Simulation summary

formula; symmetry; system; measured; method; EA [eV]
ordered Cd0.25Zn0.75S(010) surface; #31; d_slab = 13.4 Å; -; DFT-HSE06; 3.67
BaCdS2(001) surface; #62; d_slab = 20.7 Å; -; DFT-r2SCAN; 4.12
Cs2PdH4; P42/mnm; (100) surface, 6.1 Å film; -; BEEF-vdW; 1.67
CaS2O6; -; 2D sheet; -; DFT-HSE06; 1.85
h-BN; P63/mmc; sheet, 3 layers; BN (cubic, F-43m): electron affinity -0.3 eV; DFT-r2SCAN; 1.16
NaReO4; I41/a; (001) surface, 5.8 Å film; -; HSE06@PBE; 3.80
CaPb2Te3(10-10) surface; #164; d_slab = 11.8 Å; -; DFT-PBEsol; 4.03
NaBeP(11-20) surface; #194; d_slab = 9.2 Å; -; DFT-r2SCAN; 2.76